Simulation summary

SiH4 adsorbed on fluorinated MgO(111), with 13.1 bridging F per nm², 1.09 intact molecules per nm² | RPBE-D3//r²SCAN+rVV10 (remark: not checked against measurements) | ΔE_ads (negative means binding) -0.22 eV
I substituting for one Si atom at a depth of 1.5 Å in Si-terminated CoSi2(111) | r²SCAN+rVV10 on rescaled rev-vdW-DF2 geometries (remark: the same calculation in rev-vdW-DF2 missed its lab check on pure metals; the thin clean slab is slightly more stable with its upper planes slid; metastable, as the impurity lies over 1 eV lower away from the site) | E_f(I_Si) vs. HI(g) − 0.5 H2(g) and solid Si 3.61 eV | E_seg (vs. equivalent site 6.1 Å deep, negative when this site is preferred) -0.20 eV
perovskite SrTiO3 with 1 Ca for Sr in 8 formula units, stress-free, space group P-4m2, pseudocubic axes a ≤ b ≤ c | DFT-LDA (remark: not checked against measurements) | lattice parameter a 3.833 Å | lattice constant b 3.833 Å | lattice constant c 3.865 Å | volume per formula unit 56.80 Å³ | average inter-octahedral bond angle at the shared anions 167.4 degrees
gas-phase reaction Hf(iPr)(OMe)3 → HfH(OMe)3 + propene | PBE0-D3(BJ) (remark: not checked against measurements) | molar enthalpy of reaction, Δ_rH_m, at 298 K 110.1 kJ mol⁻¹ | molar reaction entropy Δ_rS_m at 298 K and 1 bar 158 J/(mol K)
unsupported 8-cation-layer (011) slab cleaved from ferroelectric o-Hf0.5Zr0.5O2 (Pca21), polar axis c, Hf and Zr in alternate planes, at -3% biaxial strain, bare, faces named by its polarization as cut | r²SCAN+rVV10 (remark: not checked against measurements; the film left that phase as it relaxed, and what it became depends on the search) | mean cation Bader charge Q_B in cation layer 1 from the positively polarised surface 2.61 e | mean cation Bader charge Q_B in cation layer 2 from the positively polarised surface 2.64 e | mean cation Bader charge Q_B in cation layer 3 from the positively polarised surface 2.65 e | mean cation Bader charge Q_B in cation layer 4 from the positively polarised surface 2.66 e | mean cation Bader charge Q_B in cation layer 5 from the positively polarised surface 2.65 e | mean cation Bader charge Q_B in cation layer 6 from the positively polarised surface 2.65 e
calcium–strontium neutral-atom pair in isolation, energies in the center-of-mass system, collision at zero impact parameter, lowest state found | scalar-relativistic ωB97M-V (remark: not checked against measurements) | distance of closest approach at 1 eV 3.146 Å | distance of closest approach at 3 eV 2.461 Å | distance of closest approach at 10 eV 1.827 Å | distance of closest approach at 30 eV 1.453 Å | distance of closest approach at 100 eV 1.097 Å | distance of closest approach at 300 eV 0.819 Å
monoclinic HfO2(010) between W(110) electrodes with 5.6 more O per nm², added O atom (bonded to 1 Hf at 2.00 Å and 2 W at 2.03 to 2.09 Å; 1.5 Å into the monoclinic HfO2(010) from the electrode's outer plane) at interstitial O (1.5 Å into the monoclinic HfO2(010) from the electrode's outer plane) in a stack | PBEsol ΔSCF on r²SCAN geometries (remark: atoms' shifts narrowly missed their lab check; one small model of the interface; the oxide's binding energies are probably too high) | binding energy of the oxygen 1s core level from the Fermi energy, calibrated using one experimental line 530.58 eV
fcc Al(111) with one adsorbed Al atom per cell, surface cell area 111 Å² | LAK + Boltzmann transport (remark: the same calculation in r2SCAN missed its lab check) | complement of the specularity parameter, 1 - p (0 for specular scattering) 0.555 | resistivity increase due to surface scattering times film thickness, per surface, for thick films 5.36 μΩ cm nm | defect cross-section for diffuse scattering 8.5 Å² | Δ(ρd) at 1 defect/nm², relative to the clean surface 0.82 μΩ cm nm
bare W(110), WCl5 adsorbed on a full inhibitor layer of acetic acid (bound by AcOH → C2H3O2* + ½ H2; 7.4 per nm²), 1.48 nm² cell | optB88-vdW//r²SCAN+rVV10 (remark: not checked against measurements; the adsorbed precursor is ionized, so this holds only at about one per cell) | molecular ΔE_ads (negative for binding) -1.31 eV
surface reaction C2H5_ads → CH3CH_ads + H_ads on CoSi(100), Co/Si termination | optB88-vdW//rev-vdW-DF2 (remark: not checked against measurements) | energy of reaction with all species adsorbed separately 0.38 eV
the Al-terminated θ-CuAl2(110) / 7 atomic planes of N-terminated rock-salt TiN(111) / Al-terminated θ-CuAl2(110) junction, listed from the bottom up, matched at 7:19:7 surface cells, strained by up to 1.8%, each crystal's close-packed rows turned from the last one's by 10° then 10° | DFT (PBEsol) (remark: the same calculation in r2SCAN missed its lab check; an idealized interface; a layer is distorted or partly rebuilt; a lower structure may exist) | work of adhesion at the upper TiN/CuAl2 interface 2.99 J/m2
bixbyite indium(III) oxide [Ia-3], Cr at the In position, lowest-energy structure taken separately for each charge | hybrid DFT (HSE06) (remark: the supercell may bias an open shell's anisotropy; not checked against measurements) | minimum principal component of the elastic dipole tensor, charge state +1, Fermi level at the valence band maximum (positive for expansion) -11.3 eV | second-largest principal value of the elastic dipole tensor P_ij at q = +1 with the Fermi level at the valence band edge (positive sign for expansion) -11.2 eV | largest principal value of the elastic dipole tensor in charge state +1 with the Fermi level at the VBM (positive for lattice expansion) -10.4 eV
Mg-doped, O-deficient tetragonal ZrO2 (P42/nmc) with Mg on 6.25% of cation sites and compensating vacancies on 3.12% of O sites, film constrained in plane to the (001) net of the polar phase, biaxially strained by +2%, own lowest-energy orientation, alloy modeled by one Zr30Mg2O62 SQS | r²SCAN+rVV10 (remark: this method missed its lab check; the tetragonal cell is distorted, and is tetragonal only on average; the cell is held, and may deform if free; linear only in small fields) | mean static relative permittivity at constant strain 102.5 | static ε_zz at fixed strain, z along the film normal and the fourfold axis normal to z 55.1 | minimum principal value of the static relative permittivity tensor at fixed strain 20.2 | intermediate principal component of the static permittivity tensor (clamped) 47.3 | ε_max^S (static, largest principal value) 240.0
reaction CNH* → NH* + C* on the Si-terminated tetragonal MoSi2(112) surface | harmonic transition-state theory on rev-vdW-DF2 (remark: this method missed its lab check on barriers; the surface itself rearranges; the barrier may be too low, as DFT didn't follow the whole path) | log10 of the backward rate constant in site⁻¹ s⁻¹ at 300 °C and unit coverages 2.4
gas-phase dissociative electron attachment e⁻ + SiMe2(OH)2 → SiMe(OH)2⁻ + CH3 | B2GP-PLYP-D3(BJ)//ωB97X-D3(BJ) (remark: not checked against measurements) | 0 K thermochemical threshold energy 2.99 eV
clean AlN(0001) slab with Al adatoms in 2×2 periodicity, reaction SiH4(g) → SiH3* + H* (dissociative adsorption; SiH3 goes to the Al adatom and H to the Al rest atom) at an adatom and the nearest rest atom (bare Al and bare Al), 1.00 nm² surface cell | r²SCAN+rVV10 (remark: its k-points omit Γ, so the gap may be too wide) | E_HOMO − E_vac of the slab before the reaction step -4.51 eV | E_LUMO of the slab vs. vacuum (before the step) -3.00 eV
hydroxylated α-Al2O3(0001) surface with 15.3 bridging OH groups per nm², ordered monolayer of the silanetriol C11H26O3Si (O-H* + R-Si(OH)3 → O-Si(OH)2R* + H2O, R = undecyl) | r²SCAN+rVV10 on rev-vdW-DF2 geometries (remark: not checked against measurements; the silanes aren't cross-linked; a small difference, which magnifies errors) | reaction energy per additional molecule as coverage goes from 3.41 to 5.11 nm⁻² (negative if favourable) 0.0 eV
single-atom B adsorbate on the mixed Al+Ir termination of IrAl(110) | r²SCAN+rVV10//rev-vdW-DF2 (remark: the same calculation in rev-vdW-DF2 missed its lab check) | formation energy (reference species: BH3(g), H2(g)) -1.13 eV
AlBr adsorbed on Al-terminated γ-TiAl(110) | rev-vdW-DF2 | ΔE_ZPE upon adsorption 0.04 eV | net adsorbate charge (Bader partitioning of the electron density) -0.35 e | change in work function due to adsorption of one adsorbate per 1.37 nm² 0.29 eV | ω_max of the adsorbate (harmonic) 448 1/cm
second transition state in the aqueous cleavage of the Si-C bond of Si(OH)3-CH2OH (a cluster model of a low-k film, as made or after a plasma) by HF, 3 further explicit waters, etchant at 1 mol/L, associative path; at this point: Si-C breaks and 4 H transfers | B3LYP-D4/C-PCM | d(Si–C) for the bond to the leaving group 2.094 Å | magnitude of the imaginary frequency ν‡ 1326 1/cm
amorphous Ga-Zn oxide (Ga:Zn = 2:1), H atom (neighbours Ga at 1.62 Å (which has 3 O), Ga at 1.75 Å (4 O); nearest O at 2.53 and 2.58 Å) at an O vacancy holding one H (charge 0; as H on metal; the missing O was bonded to 2 Ga and 1 Zn; nearest metals Ga at 1.6 Å, Ga at 1.8 Å, Zn at 2.1 Å, Ga at 3.2 Å and Ga at 3.3 Å) | HSE06 on r²SCAN geometries (remark: a learned potential made the glass; this form is never the stable one in HSE06) | site-projected s spin magnetisation (PAW sphere) 0.000 electrons
L12 TiRh3 | RPBE | lattice parameter a 3.8737 Å [observed: a = 3.815 Å (77.5 to 80 at% Rh, annealed 600 to 1630 C)]
multilayer WSe2 (layers: 5, stacking: AbA BcB AbA CaC AbA), stacking order: bottom → top, anions: uppercase | rev-vdW-DF2 (remark: not checked against measurements) | site-averaged electrostatic potential difference φ_2 − φ_1 (layers indexed bottom to top) -40.7 mV | site-averaged electrostatic potential difference φ_3 − φ_2 (layers indexed bottom to top) 51.5 mV | site-averaged electrostatic potential difference φ_4 − φ_3 (layers indexed bottom to top) 51.9 mV | site-averaged electrostatic potential difference φ_5 − φ_4 (layers indexed bottom to top) -60.7 mV
the gas-phase dissociative ionization e⁻ + tBuNHNH2 → CH3C(CH2)(CH3)NHNH2⁺ (rearranged) + H + 2 e⁻, parent molecule: tert-butylhydrazine | PBE0-D3(BJ)//ωB97X-D3(BJ) | 0 K thermochemical threshold energy 8.81 eV
germanium–hafnium neutral-atom pair in isolation, lowest state found, E(AB) − E(A) − E(B) | scalar-relativistic CCSD(T) (remark: not checked against measurements; lacks spin-orbit coupling, which matters here) | interaction energy at a separation of 1.8 Å 2.957 eV | interaction energy at a separation of 2.2 Å -2.383 eV
Nb(C2H5)Br4···Al(C2H5)2Br product complex formed by gas-phase ligand exchange between NbBr5 and Al(C2H5)3, total electron spin 0 | ωB97X-D3(BJ) | Al-Br bond distance (bond that forms during the reaction) 2.42 Å | MBO of the Al–Br bond that forms in the reaction 0.61
O-deficient, Gd-doped monoclinic Hf0.5Zr0.5O2 (P21/c), 6.25% of cation sites holding Gd and 1.56% of O sites empty for charge neutrality, film constrained in plane to the (001) net of the polar phase, biaxially strained by +3%, own lowest-energy orientation, alloy modeled by one Hf15Zr15Gd2O63 SQS | r²SCAN+rVV10 | mean Gd charge state from Bader partitioning, positive for electron loss 2.20 e | mean Hf charge state from Bader partitioning, positive for electron loss 2.72 e | mean Zr charge state from Bader partitioning, positive for electron loss 2.68 e | mean O charge state from Bader partitioning, positive for electron loss -1.36 e
diamond-cubic germanium [Fd-3m], substitutional Si dopant next to H at an interstitial site, at the measured lattice, charge +1, C3v symmetry, atom: the defect's Si, with 1 H and 3 Ge as neighbours | DFT (r2SCAN) | maximum eigenvalue of the atom's 3×3 on-site Hessian block (all other atoms frozen) 13.7 eV/Å² | on-site force constant along the intermediate principal axis (all other atoms fixed) 13.6 eV/Å² | on-site IFC (softest axis, other atoms fixed) 13.4 eV/Å²
amorphous In-Ga-Zn oxide (In:Ga:Zn = 4:1:1), In atom (bonded to 5 O; 3.92 Å from the defect) at an O vacancy holding two H (charge 0; as two H on metals; the missing O was bonded to 3 In and 1 Ga; nearest metals In at 2.2 Å, In at 2.2 Å, In at 2.2 Å, Ga at 2.3 Å and In at 3.1 Å) | DFT (r2SCAN) (remark: not checked against measurements; a learned potential made the glass; with the core hole its sign may differ) | initial-state In 1s core-level binding energy shift relative to the In average in the defect-free film 0.05 eV | initial-state In 1s core-level shift (CLS) from the same atom's binding energy in the pristine structure 0.10 eV
the gas-phase dissociative electron attachment e⁻ + AsO → As + O⁻ | CCSD(T)//ωB97X-D3(BJ) (remark: not checked against measurements) | 0 K thermochemical threshold energy 3.44 eV
the bcc Mo(110) / 4 atomic planes of rock-salt TaN(001) / bcc Mo(110) junction, listed from the bottom up, matched at 7:5:7 surface cells, strained by up to 0.9%, each crystal's close-packed rows turned from the last one's by 9° then 9° | DFT (r2SCAN) (remark: an idealized interface) | interlayer gap between the TaN and the upper Mo 2.51 Å | closest N-Mo approach between the TaN and the upper Mo 2.28 Å | closest Ta-Mo approach between the TaN and the upper Mo 2.53 Å
a 4-layer stack of MoSe2 in AbA BaB AcA CaC stacking, sites lettered from the bottom, anions in capitals | r²SCAN+rVV10 (remark: not checked against measurements) | interlayer binding energy E_b per interface 21.99 meV Å⁻² | Δφ (electrostatic potential in vacuum, above minus below) -49.5 mV | 2D polarization P_z (+z upward, normal to the layers) -0.438 pC/m